| compound | space group | system | functional | remark | result |
|---|---|---|---|---|---|
| wurtzite magnesium telluride | P6₃mc | -1.5% biaxial strain in the (0001) plane | DFT-PBEsol | - | E_strained − E_unstrained 2.843 meV per atom; direction-averaged in-plane stress σ_ip (positive for tension) -0.910 GPa |
| orthorhombic CaBaNI | Pmm2 | at 4 GPa | DFT-PBEsol | - | longest N–X distance (X = first-shell neighbor) 2.464 Å; relative volume variation -10.24 % |
| hexagonal In₃Cu₄Au | P6̄m2 | - | optB88-vdW | doubtful: it includes the strain energy of another functional's geometry | formation energy from the elements 0.20 eV atom⁻¹ |
| AlSb (aluminum antimonide) | - | - | r2SCAN+D3(BJ) | - | energy relative to wurtzite -7.76 meV per atom |
| orthorhombic Ga₂In₄YLu | Pmm2 | - | vdW-DF-C09 | - | volume 22.0 Å3/atom |
| trigonal In₂Ti₄CO | P3̄m1 | -1% biaxial strain in the (0001) plane | DFT (LDA) | - | density of states N(E) averaged over approximately E_F ± 0.2 eV 0.525 states/eV per atom |
| BaCaW2O8 | I-4 | -1.5% biaxial strain in the (001) plane, other dimensions held | DFT (LDA) | - | E_strained − E_unstrained 4.250 meV per atom; direction-averaged in-plane stress σ_ip (positive for tension) -3.379 GPa |
| Li2TaNbO6 | C2 | +0.75% biaxial strain in the (001) plane | DFT-PBE | - | a-axis lattice constant 5.136 Å; b 9.796 Å; cell parameter along the c axis 5.155 Å; crystal density 4.985 g/cm^3; mean nearest-neighbor separation 1.982 Å; shortest bond length from Ta to its first coordination sphere 1.967 Å |